First-principles data

Within r2SCAN+SOC, the (110) surface plane of AgPtY2 (No. 123) (film thickness 9.9 Å) is found to have a γ_surf of 1.05 J/m^2.
The (11-20) surface plane of AgNiPt2 (No. 166) (film thickness 8.2 Å) was studied in HISS (remark: doubtful: it includes the strain energy of another functional's geometry), where its γ_surf equals 1.71 J/m^2.
Within r²SCAN, the (001) surface plane of Rh4Ru (No. 87) (film thickness 5.7 Å) is found to have a γ_surf of 2.76 J/m^2.
Within r²SCAN, the (111) surface plane of TbTl3 (No. 221) (film thickness 5.4 Å) (remark: not the ground state) is found to have a γ_surf of 0.59 J/m^2.
The (010) surface plane of B4OsPu (No. 65) (film thickness 9.4 Å) was studied in r²SCAN (remark: not the ground state), where its γ_surf equals 2.63 J/m^2.
The (11-20) surface plane of BaLa3 (No. 166) (film thickness 11.2 Å) was studied in AM05, where its γ_surf equals 0.87 J/m^2.
The (100) surface plane of Au3Cu4Rh (No. 12) (film thickness 10.0 Å) was studied in GGA-PBEsol, where its γ_surf equals 1.70 J/m^2.
The (001) surface plane of ordered Sr0.8Ca0.2O (No. 87) (film thickness 5.1 Å) was studied in SCAN+rVV10 (remark: doubtful: it includes the strain energy of another functional's geometry), where its γ_surf equals 0.71 J/m^2.
The (100) surface plane of As4BeSn2Zn (No. 82) (film thickness 11.4 Å) was studied in PET-MAD-S 1.6 (machine-learned potential), where its γ_surf equals 0.88 J/m^2.
The (110) surface plane of AgFeZr4 (No. 124) (film thickness 9.2 Å) was studied in AM05 (remark: doubtful: it includes the strain energy of another functional's geometry), where its γ_surf equals 1.44 J/m^2.
The (010) surface of ZrCoSi (P21/m) (7.5 Å film) was studied in GGA-PBEsol, where its γ_surf equals 2.64 J/m^2.
The (010) surface plane of NbSb4V (No. 8) (film thickness 3.6 Å) was studied in HISS (remark: doubtful: it includes the strain energy of another functional's geometry), where its γ_surf equals 0.75 J/m^2.
The (010) surface plane of Al3AsInSb3 (No. 8) (film thickness 8.7 Å) was studied in r2SCAN+SOC (remark: doubtful: it includes the strain energy of another functional's geometry), where its γ_surf equals 0.56 J/m^2.
Within MS0, the (110) surface plane of GaSr3Zn3 (No. 2) (film thickness 8.4 Å) (remark: doubtful: it includes the strain energy of another functional's geometry) is found to have a γ_surf of 0.69 J/m^2.
The (010) surface plane of Cd2S2TeZn (No. 8) (film thickness 4.1 Å) was studied in GGA-PBEsol, where its γ_surf equals 0.28 J/m^2.
The (100) surface plane of PtRb2Te2 (No. 71) (film thickness 10.0 Å) was studied in HSE (remark: doubtful: it includes the strain energy of another functional's geometry), where its γ_surf equals 0.69 J/m^2.